Simulation summary

We ran ωB97M(2) with measured sublimation enthalpies on the reaction Mo(acac)3(g) + 3/2 Si2H6(g) → Mo(s) + 3 SiH3OC(CH3)(CHC(CH3)(O))(g) (acac: acetylacetonate) (remark: the same calculation in ωB97M-V missed its lab check) and found that its reaction enthalpy at 298 K is -0.65 eV.
We ran ωB97M-V with measured sublimation enthalpies and rev-vdW-DF2's formation energy of the solid on the reaction 2 Ni(EtCp)2(g) + 1/2 Si2Cl6(g) + 7/2 H2(g) → Ni2Si(s) + 4 EtCpH(g) + 3 HCl(g) (EtCpH: 1-ethylcyclopentadiene) (remark: this method missed its lab check) and found that its reaction enthalpy at 298 K is -1.01 eV.
When the reaction Cu(P(CH3)3)(acac)(g) + 3 Al(CH3)3(g) → CuAl2(s) + Al(acac)(CH3)2(g) + P(CH3)3(g) + 7/16 CH2CCHCCH(g) + 77/16 CH4(g) (acac: acetylacetonate) is calculated with ωB97M-V with measured sublimation enthalpies and rev-vdW-DF2's formation energy of the solid (remark: this method missed its lab check), the reaction enthalpy at 298 K is -2.95 eV.
We ran ωB97M(2) with measured sublimation enthalpies on the reaction Co(Me-amd)2(g) → Co(s) + 2 CH3CN(g) + C2H4(g) + 2 HCN(g) + 3 H2(g) (Me-amd: N,N'-dimethylacetamidinate) (remark: the same calculation in ωB97M-V missed its lab check) and found that its reaction enthalpy at 298 K is 3.56 eV.
We ran CCSD(T) with measured sublimation enthalpies and rev-vdW-DF2's formation energy of the solid on the reaction Ti(CH3)2Cp2(g) + 3 Al(CH3)3(g) + 13/2 H2(g) → Al3Ti(s) + 2 CpH(g) + 11 CH4(g) and found that its reaction enthalpy at 298 K is -6.05 eV.
When the reaction Ru(EtCp)2(g) + 4 chd(g) → Ru(s) + 19/3 C6H6(g) + 6 H2(g) (chd: 1,3-cyclohexadiene) is calculated with CCSD(T) with measured sublimation enthalpies, the reaction enthalpy at 298 K is 0.18 eV.
We ran ωB97M-V with measured sublimation enthalpies and rev-vdW-DF2's formation energy of the solid on the gas-to-solid reaction forming one MoSi2(s) from Mo(PF3)6(g) and 2 SiH3N(CH3)2(g), with 2 HN(CH3)2(g), 6 PF3(g) and 2 H2(g) as by-products (remark: this method missed its lab check) and found that its reaction enthalpy at 298 K is 1.19 eV.
When the reaction 5/2 [Al(N(CH3)2)3]2(g) + [NiCl2]2(g) → Ni2Al3(s) + 2 Al(N(CH3)2)Cl2(g) + 13/2 HN(CH3)2(g) + 13/2 CH3NCH2(g) is calculated with ωB97M-V with measured sublimation enthalpies and rev-vdW-DF2's formation energy of the solid (remark: this method missed its lab check), the reaction enthalpy at 298 K is 7.88 eV.